With r2SCAN+rVV10, we obtain for Ba₂AgBi₃ intermetallic (Pmm2) a L* of 73, a colour parameter a* of -2, a b* value of 1 and a CIELAB chroma C* of 2.

Calculations on La₂YCu₉ intermetallic (R3̄m) with r²SCAN yield a L* of 83, a colour parameter a* of 0.00, a b* value of 6 and a CIELAB chroma C* of 6.

With r²SCAN, we obtain for PdAg₄Sn intermetallic (C2/m) a L* of 82, a colour parameter a* of 7, a b* value of 4 and a CIELAB chroma C* of 8.

Calculations on Y₃Ni₂Au intermetallic (P4/mmm) with r²SCAN yield a L* of 70, a colour parameter a* of 2, a b* value of 4 and a CIELAB chroma C* of 5.

With r²SCAN, we obtain for Ti₂Pd₃Pt₃ intermetallic (P6₃/mmc) a L* of 83, a colour parameter a* of 0.00, a b* value of -2 and a CIELAB chroma C* of 2.

With r²SCAN, we obtain for the strontium niobium oxide SrNb₄O₆ (P4/mmm) a L* of 72, a colour parameter a* of -5, a b* value of 14 and a CIELAB chroma C* of 14.

Calculations on anti-ThCr2Si2-type Ce₂BiO₂ with r²SCAN yield a L* of 61, a colour parameter a* of -3, a b* value of 5 and a CIELAB chroma C* of 6.

Calculations on the yttrium nickel indium germanide Y₂Ni₄InGe₃ (P4̄m2) with r²SCAN yield a L* of 75, a colour parameter a* of 0.00, a b* value of 9 and a CIELAB chroma C* of 9.

Calculations on Sc4AuC2As (P-6m2) with r²SCAN yield a L* of 78, a colour parameter a* of -4, a b* value of -1 and a CIELAB chroma C* of 4.

Calculations on Y₂NiSn₆ intermetallic (Cmmm) with r²SCAN yield a L* of 80, a colour parameter a* of 2, a b* value of 3 and a CIELAB chroma C* of 4.

Calculations on CaYMg2Au4 (P4/mmm) with r²SCAN yield a L* of 89, a colour parameter a* of -2, a b* value of 14 and a CIELAB chroma C* of 14.

With r²SCAN, we obtain for Ca2Sc4P3O2 (I4/mmm) a L* of 50, a colour parameter a* of 4, a b* value of -9 and a CIELAB chroma C* of 10.

With r²SCAN, we obtain for Pd4Al3Si (R3) a L* of 77, a colour parameter a* of -2, a b* value of 3 and a CIELAB chroma C* of 3.

Calculations on SrCaCu intermetallic (Cmcm) with r²SCAN yield a L* of 86, a colour parameter a* of -2, a b* value of 13 and a CIELAB chroma C* of 13.

Calculations on HfMoSn4 (I4/mcm) with r²SCAN yield a L* of 79, a colour parameter a* of 1, a b* value of 0.00 and a CIELAB chroma C* of 1.

With r²SCAN, we obtain for Tb2Al3Ge4 (Cmce) a L* of 83, a colour parameter a* of 0.00, a b* value of 1 and a CIELAB chroma C* of 1.